DFT results

Formula	Symmetry	Theory	Magnetic moment [Bohr magnetons per atom]
BaGdNiFeO5	P4mm	r2SCAN+U	0.00
orthorhombic CuVZn₆	Amm2	r2SCAN	0.00